r²SCAN run on tetragonal InAg2Y5 [I4/mcm, tetragonal] finished: In 5p orbital occupancy per atom = 2.8, indium 5p band centre (filled states only, Fermi level at zero) = -1.52 eV
r²SCAN run on Y2AuIn [Fm-3m] finished: In 5p orbital occupancy per atom = 2.7, indium 5p band centre (filled states only, Fermi level at zero) = -1.93 eV
r²SCAN run on monoclinic Sr2PdO8H8 [P21/c, monoclinic] finished: Pd 4d orbital occupancy per atom = 7.9, centroid of the occupied Pd 4d PDOS (E_VBM = 0) = -3.21 eV, O 2p orbital occupancy per atom = 5.0, centroid of the occupied O 2p PDOS (E_VBM = 0) = -2.61 eV, H 1s orbital occupancy per atom = 0.3, centroid of the occupied H 1s PDOS (E_VBM = 0) = -5.40 eV
r2SCAN+rVV10 run on C2H3N [Cmc21] finished: C 2p orbital occupancy per atom = 2.8, centroid of the occupied C 2p PDOS (E_VBM = 0) = -3.03 eV, H 1s orbital occupancy per atom = 0.6, centroid of the occupied H 1s PDOS (E_VBM = 0) = -3.42 eV, N 2p orbital occupancy per atom = 3.6, centroid of the occupied N 2p PDOS (E_VBM = 0) = -0.97 eV
r²SCAN run on tetragonal MnSrPF [P4/nmm, tetragonal] finished: Mn 3d orbital occupancy per atom = 5.6, centroid of the occupied Mn 3d PDOS (E_VBM = 0) = -2.89 eV, P 3p orbital occupancy per atom = 4.5, centroid of the occupied P 3p PDOS (E_VBM = 0) = -2.77 eV, F 2p orbital occupancy per atom = 5.8, centroid of the occupied F 2p PDOS (E_VBM = 0) = -6.13 eV
r²SCAN run on Sc3Zr3FeSb2 [P-62m] finished: Sc 3d orbital occupancy per atom = 1.8, scandium 3d band centre (filled states only, Fermi level at zero) = -1.47 eV, Zr 4d orbital occupancy per atom = 3.2, zirconium 4d band centre (filled states only, Fermi level at zero) = -1.61 eV, Fe 3d orbital occupancy per atom = 6.7, iron 3d band centre (filled states only, Fermi level at zero) = -2.46 eV
r2SCAN+rVV10 run on monoclinic ULaK2Te4 [P2/m, monoclinic] finished: K 3p orbital occupancy per atom = 6.0, centroid of the occupied K 3p PDOS (E_VBM = 0) = -14.82 eV, La 5d orbital occupancy per atom = 1.8, La 4f orbital occupancy per atom = 0.2, centroid of the occupied La 4f PDOS (E_VBM = 0) = -2.16 eV, U 6d orbital occupancy per atom = 1.9
r²SCAN run on rhombohedral cadmium phosphite [R-3, rhombohedral] finished: O 2p orbital occupancy per atom = 5.1, centroid of the occupied O 2p PDOS (E_VBM = 0) = -2.57 eV
r2SCAN+rVV10 run on monoclinic C13H14N4OS [P21, monoclinic] finished: N 2p orbital occupancy per atom = 3.3, centroid of the occupied N 2p PDOS (E_VBM = 0) = -4.13 eV, S 3p orbital occupancy per atom = 3.7, centroid of the occupied S 3p PDOS (E_VBM = 0) = -3.49 eV
r2SCAN+rVV10 run on triclinic TcBaTl2I8 [P-1, triclinic] finished: Tl 6s orbital occupancy per atom = 2.0, centroid of the occupied Tl 6s PDOS (E_VBM = 0) = -4.05 eV, Tl 6p orbital occupancy per atom = 1.0, Ba 5p orbital occupancy per atom = 6.0, centroid of the occupied Ba 5p PDOS (E_VBM = 0) = -13.08 eV, Tc 4d orbital occupancy per atom = 5.6
r2SCAN+rVV10 run on C4H8Br2CdO4Pb2 [P-1] finished: Br 4p orbital occupancy per atom = 5.6, centroid of the occupied Br 4p PDOS (E_VBM = 0) = -1.37 eV
r²SCAN run on CaCu2ZnAl [Imm2] finished: Cu 3d orbital occupancy per atom = 9.8, copper 3d band centre (filled states only, Fermi level at zero) = -3.21 eV, Zn 3d orbital occupancy per atom = 10, zinc 3d band centre (filled states only, Fermi level at zero) = -7.55 eV, Al 3p orbital occupancy per atom = 3.0, aluminum 3p band centre (filled states only, Fermi level at zero) = -2.84 eV